Computed values

Compound & Symmetry & Method & Result \\
\hline
TiAl₄La₄SrO₁₅ & Cmmm & r2SCAN+SOC & SOC-induced valence-band spin splitting 0.00 meV; k-linear spin-splitting coefficient of the valence band 0.00 eV Å; conduction-band spin splitting 0.00 meV; CB spin-splitting coefficient α 0.00 eV Å \\
Ba3InP3 & Cmce & r2SCAN+SOC & r2SCAN Eg w/ SOC 0.92 eV \\
UKCsSe₄ & Cmcm & r2SCAN+rVV10 & shortest U–Se bond length 2.58 Å; shortest Cs–Se bond length 3.48 Å; shortest K–Se bond length 3.51 Å \\
CoMgY₂La & P4/mmm & r2SCAN & μ_0M_s 0.037 T; spin polarization at EF 26 % \\
RuCoNb & P6₃/mmc & r2SCAN & electric field gradient Vzz at Nb 2.74 ×10²¹ V/m²; EFG asymmetry parameter η at the Nb site 0.00; unsigned quadrupole coupling constant (QCC) of Nb 21.2 MHz; max. NQR freq. (Nb) 3.53 MHz; electric field gradient Vzz at Co 6.37 ×10²¹ V/m²; EFG asymmetry parameter η at the Co site 0.00 \\
HgRuBr6 & C2/m & r2SCAN+rVV10 & CBM effective mass 6.00 m₀ \\
InCs₂I₅ & I4mm & r2SCAN+rVV10 & Cs 5p orbital occupancy per atom 6.0; band center ε_5p − E_VBM of occupied Cs states -7.52 eV; In 5s orbital occupancy per atom 1.1; band center ε_5s − E_VBM of occupied In states -5.53 eV; In 5p orbital occupancy per atom 1.7; I 5p orbital occupancy per atom 5.4 \\
Rh₂RaO₆ & P3̄1m & r2SCAN & average volume per atom 15 Å³/atom \\
K₆OTe₂ & P3̄m1 & r2SCAN+SOC & SOC-induced valence-band spin splitting 0.00 meV; k-linear spin-splitting coefficient of the valence band 0.00 eV Å; conduction-band spin splitting 0.00 meV; CB spin-splitting coefficient α 0.00 eV Å \\
Cu₄MgSb₂ & P4₂/mnm & r2SCAN & g(EF) 0.21 per eV per atom \\
potassium chromite & P6₃/mmc & r2SCAN+U & me* (DOS) 5.7 m₀; effective density of states in the conduction band at 300 K 3.4e+20 cm⁻³; energy difference from the first conduction band to the next with the same spin 0.00 eV; hole effective mass 5.4 m₀; density of states effective mass of holes 10 m₀; effective density of states in the valence band at 300 K 8.2e+20 cm⁻³ \\
tetragonal YOF & P4/nmm & r2SCAN+SOC & SOC-induced valence-band spin splitting 0.00 meV; k-linear spin-splitting coefficient of the valence band 0.00 eV Å; conduction-band spin splitting 0.00 meV; CB spin-splitting coefficient α 0.00 eV Å \\
Bi₂Ag₅O₆ & P3̄1m & r2SCAN & mean Bader charge on silver atoms 0.53 e; mean Bader charge on bismuth atoms 2.06 e; mean Bader charge on oxygen atoms -1.13 e \\
CeHCl₂ & P6₃/mmc & r2SCAN+rVV10 & me* (DOS) 15 m₀; effective density of states in the conduction band at 300 K 1.4e+21 cm⁻³; energy difference from the first conduction band to the next with the same spin 0.00 eV; hole effective mass 43 m₀; density of states effective mass of holes 20 m₀; effective density of states in the valence band at 300 K 2.3e+21 cm⁻³ \\
Au₇Pd₅Ba & Imm2 & r2SCAN & average volume per atom 18 Å³/atom \\
C8H16MnN8O6 & P21/c & r2SCAN+rVV10 shifted to the HSE06 gap & RI at 589 nm (vibration direction 50° from a) 1.47; RI at 589 nm (along b) 1.76; refractive index at 589 nm at 31° to the c axis 1.82 \\
ULa₁₀S₁₆ & P4̄ & r2SCAN & average Bader volume per La atom 20.7 Å^3; average Bader volume per U atom 21.1 Å^3; average Bader volume per S atom 27.4 Å^3 \\
SnNa₈Si₆O₁₈ & R3̄m & r2SCAN & hole effective mass mh* in the (001) plane 8.6 m₀; hole effective mass along the c axis 18 m₀ \\
MgGeS₃ & P2₁/c & r2SCAN+rVV10 shifted to the HSE06 gap & static refractive index n(0) 2.16; optical permittivity ε_opt 4.66; refractive index at 589 nm 2.24; static electronic birefringence 0.040; birefringence (λ = 589 nm) 0.040; Abbe value 19 \\
Al₈Zn₂V & C2/m & r2SCAN & formation enthalpy -0.1 eV per atom \\
BaPdCuSi2 & I-4m2 & r2SCAN & electric field gradient Vzz at Si 2.83 ×10²¹ V/m²; EFG asymmetry parameter η at the Si site 0.26 \\
CoNi₃S₄ & P4̄3m & r2SCAN & CIELAB lightness 73; CIELAB a* (+ red, − green) 1; colour coordinate b* 7; C* value in CIELAB color space 7 \\
RuCs₂F₈ & C2/m & r2SCAN & me* (DOS) 25 m₀; effective density of states in the conduction band at 300 K 3.1e+21 cm⁻³; energy difference from the first conduction band to the next with the same spin 0.00 eV; energy offset to the CBM of the other spin channel 2.11 eV; density of states effective mass of holes 22 m₀; effective density of states in the valence band at 300 K 2.6e+21 cm⁻³ \\
VNbRa₂O₆ & I4/mmm & r2SCAN+U & energy above the convex hull 18 meV/atom; density ρ 8.30 g cm⁻³; SOC-corrected formation energy -3.040 eV per atom \\
Sr3Ti2NbO9 & P-3m1 & r2SCAN+U & formation enthalpy -3.4 eV per atom \\
Ga₃AuCa₃ & C2/m & r2SCAN & real part ε1 of the complex permittivity for 633 nm light -5.0; ε2 at 633 nm 16 \\
NpCu₂Cs₃Cl₉ & C2/m & r2SCAN+rVV10 & absolute local spin moment on Cu including SOC 0.18 Bohr magnetons; absolute local spin moment on Np including SOC 3.15 Bohr magnetons \\
In₄PdIrY₂ & Amm2 & r2SCAN & ε2^inter(0.5 eV) 48; ε2^inter(0.75 eV) 34; ε2^inter(1 eV) 31; ε2^inter(1.25 eV) 21; ε2^inter(1.5 eV) 21; ε2^inter(2 eV) 18 \\
Al₁₁IrY & C2/m & r2SCAN & elastic tensor component C44 44.4 GPa; elastic tensor component C55 48.5 GPa; elastic tensor component C66 45.0 GPa; elastic tensor component C15 -0.4 GPa; elastic tensor component C25 -13.0 GPa; elastic tensor component C35 2.2 GPa \\
Al₃Ti₁₂Sb & Pmmm & r2SCAN & μ_0M_s 0.57 T; spin polarization at EF 38 % \\
Nb₃YbO₆ & P6₃22 & r2SCAN & absolute local spin moment on Yb including SOC 0.49 Bohr magnetons \\
platinum(IV) sulfate & P2₁/c & r2SCAN+rVV10 & cohesive energy with SOC 4.15 eV per atom \\